{"compound": "BaAg2SnS2Se2", "space_group": "C2", "system": "(100) slab, 4.1 Å slab", "method": "PBEsol", "electron affinity [eV]": 3.87}
{"compound": "Mg2ZnO3", "space_group": "P4/nmm", "system": "(100) slab, 9.0 Å slab", "method": "MS1", "electron affinity [eV]": 3.20}
{"compound": "LiN3", "space_group": "R-3m", "system": "O incorporated on the N sublattice (1-fold site), 1 in every 24 substituted", "method": "PBEsol", "remark": "doubtful: the cell's symmetry or starting geometry may have kept it from a lower structure", "largest on-site spin moment [μB]": 0.307}
{"compound": "Zr2NbPd", "space_group": "P4/mmm", "method": "PET-OMAD-S (machine-learned potential)", "frequency of the lowest Γ-point optical mode (negative values denote imaginary frequencies) [1/cm]": 112.2}
{"compound": "PrCu2Ge2", "space_group": "I4/mmm", "method": "PBEsol+SOC", "electronic DOS in a window of about ±0.4 eV centered on the Fermi energy [states/eV per atom]": 1.383, "largest on-site spin moment [μB]": 1.860, "magnitude of the largest atomic orbital magnetic moment [μB]": 1.551, "observed": "ordered moment 2.53 μB (for Pr)"}
{"compound": "In2SbBi", "space_group": "I-42d", "method": "PBEsol", "average volume per atom [Å^3/atom]": 35.9}
{"compound": "ZrNbNiP", "space_group": "P2_1/m", "system": "(010) slab, 3.6 Å slab", "method": "LDA", "electronic DOS in a window of about ±0.2 eV centered on the Fermi energy [states/eV per atom]": 0.846}
{"compound": "4H(b)-TaSe2", "system": "Ru incorporated on the Ta sublattice (site 2 of 2), 1 in every 12 substituted", "method": "rVV10", "electronic DOS in a window of about ±0.4 eV centered on the Fermi energy [states/eV per atom]": 0.422}
{"compound": "Lu2Pt", "space_group": "Pnma", "system": "(001) surface, 12.7 Å film", "method": "N12", "remark": "doubtful: it includes the strain energy of another functional's geometry", "surface formation energy [J/m2]": 1.27}
{"compound": "Rb2NaScBr6", "space_group": "I4/m", "system": "neutral Br vacancy (4-fold site), vs. pure elements, 30 atoms/cell", "method": "PBEsol", "E_f [eV]": 3.63}
{"compound": "orthorhombic WTe2", "method": "rev-vdW-DF2", "average volume per atom [Å^3/atom]": 26.9}
{"compound": "RhPt2B", "space_group": "Pmmn", "system": "(100) slab, 5.6 Å slab", "method": "r2SCAN+SOC", "remark": "doubtful: the cells may differ in a second way, such as a distortion that only some of them made, so their differences needn't come from the stated change", "E_vac − EF [eV]": 5.26}
{"compound": "MoPt6Ni5", "space_group": "Immm", "method": "r2SCAN", "remark": "doubtful", "average volume per atom [Å^3/atom]": 13.4}
{"compound": "Ni4Zn3Ge", "space_group": "I4/mmm", "system": "(100) surface, 7.7 Å film", "method": "LDA", "electronic DOS in a window of about ±0.2 eV centered on the Fermi energy [states/eV per atom]": 0.513}
{"compound": "SrAuBi", "space_group": "P6_3/mmc", "system": "neutral Au vacancy, vs. pure elements, 24 atoms/cell", "method": "TPSS", "remark": "doubtful: it includes the strain energy of another functional's geometry", "E_f [eV]": 0.28}
{"compound": "Ta6Mo5Co", "space_group": "Immm", "method": "PET-OMat-S (machine-learned potential)", "ΔHf [eV atom⁻¹]": -0.17}